VRu3Ge2 [P-3m1] / r2SCAN meta-GGA / formation energy: -0.3 eV/atom
manganese cobalt germanide MnCoGe₂ [Cmcm] / r2SCAN meta-GGA / formation energy: 0.0 eV/atom
PtGeO3 [C2/c] / r2SCAN meta-GGA / formation energy: -1.2 eV/atom
V-Pd compound VPd₂ [Immm] / r2SCAN meta-GGA / formation energy: -0.3 eV/atom
Co-Ni-In compound Co₂Ni₃In [Cmmm] / r2SCAN meta-GGA / formation energy: 0.0 eV/atom
cobalt gold oxide Co₃Au₂O₆ [P-3m1] / r2SCAN+U / formation energy: -0.8 eV/atom
Cu₂SiO₆Se [P2₁/c] / HSE06+D3 / formation energy: -1.4 eV/atom
iron titanium oxide Fe₂Ti₆O₁₅ [Pmm2] / r2SCAN+U / formation energy: -2.9 eV/atom